With DFT (r2SCAN), we obtain for the neutral copper vacancy (next to 2 Au and 6 Sn) in Sn₆InCu₃Au₂ [#164] (36-atom cell, from the pure elements) a defect formation energy of 0.15 eV.
With DFT (PBEsol), we obtain for a neutral Sb vacancy in HfZrSbAs [P63mc] (32-atom cell, from the pure elements) a defect formation energy of 3.74 eV.
Calculations on the neutral indium vacancy in In₂AuNa₃ [#227] (24-atom cell, from the pure elements) with DFT (PBEsol) yield a defect formation energy of 1.02 eV.
Calculations on the neutral plutonium vacancy in Al₂Pu [#227] (24-atom cell, Pu-rich) with TM (remark: doubtful: the cell isn't fully relaxed) yield a defect formation energy of 3.41 eV.